DFT results

A 2D form of LiBiCl4 (+0.75% biaxial strain in its plane) was studied in DFT (PBE), where its strain energy equals 0.363 meV atom⁻¹ and its mean normal membrane stress (tension positive) equals 0.167 N/m.
Within r2SCAN meta-GGA, trigonal ordered Ga0.375Al0.625As in #156 (+2.4% biaxial strain in the (11-20) plane, other dimensions held) is found to have a theoretical smallest direct gap of 1.062 eV.